First-principles data

| crystal | space group | case | theory | remark | result |
|---|---|---|---|---|---|
| NiB | Cmcm | -3.6% biaxial strain in the (100) plane, other dimensions held | CHGNet 0.3.0 (machine-learned potential) | - | energy relative to the unstrained cell 40.23 meV/atom; mean in-plane stress, positive in tension -26.14 GPa |
| AlBN2 | Pm, no. 6 | +5.4% shear, axes [010] and [100] | LDA | - | energy relative to the unstrained cell 2.767 meV/atom; shear stress 1.785 GPa |
| beta-Sn | I41/amd | +4.5% biaxial strain in the (001) plane, other dimensions held | GFN1-xTB (tight binding) | - | energy relative to the unstrained cell 66.70 meV/atom; mean in-plane stress, positive in tension 9.655 GPa |
| delafossite CuRhO2 | R-3m | -0.8% biaxial strain in the (0001) plane | r²SCAN | - | energy relative to the unstrained cell 1.216 meV/atom; mean in-plane stress, positive in tension -1.832 GPa |
| Cu2BaSe2 | I4/mmm, no. 139 | (001)-plane biaxial strain: -1% | PBE | - | energy relative to the unstrained cell 1.368 meV/atom; mean in-plane stress, positive in tension -0.957 GPa |
| zinc-blende GaAs | F-43m, no. 216 | (111)-plane biaxial strain: -1.5% | PET-OMat-S (machine-learned potential) | - | energy relative to the unstrained cell 4.619 meV/atom; mean in-plane stress, positive in tension -2.175 GPa |
| cubic BAs | - | (001)-plane biaxial strain: +1.5% | PET-OMat-S+D3(BJ) (machine-learned potential) | - | energy relative to the unstrained cell 5.268 meV/atom; mean in-plane stress, positive in tension 4.139 GPa |
| half-Heusler AlLiSi | - | (110)-plane biaxial strain: +1% | LDA | - | energy relative to the unstrained cell 1.698 meV/atom; mean in-plane stress, positive in tension 1.591 GPa |
| hexagonal close-packed Zn | - | +3.6% strain along [11-20], no Poisson relaxation | r²SCAN | doubtful: the k-mesh, or the interpolation on it, may be too coarse | energy relative to the unstrained cell 10.41 meV/atom; uniaxial stress, positive in tension 5.942 GPa |
| In2AlN3 | P-3m1 | +2.4% uniaxial strain along [0001] | PET-MAD-S 1.6 (machine-learned potential) | - | energy relative to the unstrained cell 8.192 meV/atom; uniaxial stress, positive in tension 9.829 GPa |
| β-Li3N | P63/mmc | -1.5% uniaxial strain along [1-100] | PBE+D4 | - | energy relative to the unstrained cell 0.770 meV/atom; uniaxial stress, positive in tension -1.906 GPa |
| L12 Co3Ta | Pm-3m, no. 221 | ε_[001] = +2%, uniaxial | EAM (force field) | - | energy relative to the unstrained cell 2.093 meV/atom; uniaxial stress, positive in tension 2.719 GPa |
| rock-salt LiCl | Fm-3m, no. 225 | (110)-plane biaxial strain: -3% | PBEsol | - | energy relative to the unstrained cell 7.927 meV/atom; mean in-plane stress, positive in tension -2.556 GPa |
| B2 PdCu | Pm-3m | +2% uniaxial strain along [110], other dimensions held | MACE-MPA-0 (machine-learned potential) | - | energy relative to the unstrained cell 3.977 meV/atom; uniaxial stress, positive in tension 4.503 GPa |
| cubic antiperovskite Ca3NSb | - | ε_[001] = -0.8%, uniaxial | LDA | - | energy relative to the unstrained cell 0.669 meV/atom; uniaxial stress, positive in tension -1.155 GPa |
| ZnMgO2 | P4/mmm, no. 123 | +1.5% shear, axes [001] and [100] | rigid-ion Morse (force field) | - | energy relative to the unstrained cell 0.743 meV/atom; shear stress 1.709 GPa |
| fluorite-type SrCl2 | - | (110) biaxial strain, ε∥ = +1%, ε⊥ = 0 | PET-MAD-S 1.6 (machine-learned potential) | - | energy relative to the unstrained cell 1.535 meV/atom; mean in-plane stress, positive in tension 0.833 GPa |
| HfSiC2 | P-4m2, no. 115 | (001)-plane biaxial strain: -2% | PBE | - | energy relative to the unstrained cell 10.00 meV/atom; mean in-plane stress, positive in tension -5.786 GPa |
| AgCd | Pm-3m | +2.4% uniaxial strain along [111] | PBEsol | doubtful | energy relative to the unstrained cell 2.965 meV/atom |
| SiSn | P6_3mc, no. 186 | (0001)-plane biaxial strain: +1.5% | PET-OMAD-S (machine-learned potential) | - | energy relative to the unstrained cell 4.429 meV/atom; mean in-plane stress, positive in tension 1.749 GPa |
| zinc-blende GaP | F-43m | -1% biaxial strain in the (001) plane | PET-OMAD-S+D3(BJ) (machine-learned potential) | - | energy relative to the unstrained cell 1.601 meV/atom; mean in-plane stress, positive in tension -1.297 GPa |
| α-BeSO4 | - | (001)-plane biaxial strain: -2% | LDA | - | energy relative to the unstrained cell 1.907 meV/atom; mean in-plane stress, positive in tension -0.906 GPa |
| zinc-blende AlP | F-43m, no. 216 | (001)-plane biaxial strain: -1% | PET-OMat-S (machine-learned potential) | - | energy relative to the unstrained cell 1.740 meV/atom; mean in-plane stress, positive in tension -1.325 GPa |
| hexagonal Li3P | P6_3/mmc, no. 194 | (0001)-plane biaxial strain: -1% | PET-OMat-S (machine-learned potential) | - | energy relative to the unstrained cell 1.131 meV/atom; mean in-plane stress, positive in tension -1.262 GPa |
| delafossite AlCuO2 | R-3m, no. 166 | (0001)-plane biaxial strain: +0.5% | PET-OMAD-S (machine-learned potential) | - | energy relative to the unstrained cell 0.511 meV/atom; mean in-plane stress, positive in tension 1.654 GPa |
| CaCN2 | R-3m, no. 166 | (0001)-plane biaxial strain: -0.75% | PET-MAD-S 1.6 (machine-learned potential) | - | energy relative to the unstrained cell 0.493 meV/atom; mean in-plane stress, positive in tension -0.739 GPa |
| B3 ZnO | - | (001) biaxial strain, ε∥ = +1.5%, ε⊥ = 0 | SCAN | - | energy relative to the unstrained cell 5.352 meV/atom; mean in-plane stress, positive in tension 4.791 GPa |
| LiI | P63mc | +3% shear strain between [11-20] and [0001] | r²SCAN | - | energy relative to the unstrained cell 0.696 meV/atom; shear stress 0.202 GPa |
| cubic BaF2 | Fm-3m, no. 225 | (111)-plane biaxial strain: -1% | PBEsol | - | energy relative to the unstrained cell 1.505 meV/atom; mean in-plane stress, positive in tension -1.002 GPa |
| dolomite (MgCaC2O6) | - | (0001)-plane biaxial strain: -2% | PET-OMat-S (machine-learned potential) | - | energy relative to the unstrained cell 5.627 meV/atom; mean in-plane stress, positive in tension -4.107 GPa |
| Zn2STe | P3m1, no. 156 | (0001)-plane biaxial strain: -2% | MACE-MPA-0+D3(BJ) (machine-learned potential) | - | energy relative to the unstrained cell 6.643 meV/atom; mean in-plane stress, positive in tension -2.301 GPa |
| zinc-blende ZnSe | F-43m | -2.4% uniaxial strain along [001], other dimensions held | Stillinger-Weber (force field) | - | energy relative to the unstrained cell 3.828 meV/atom; uniaxial stress, positive in tension -2.279 GPa |